Computed values

## La2Pu2O7 in Fd-3m
r²SCAN+U results
magnetization: 0.54 T

## orthorhombic GaCa₂Sr in Pnma
r²SCAN results
magnetization: 0.078 T
spin polarization at the Fermi level: 89 %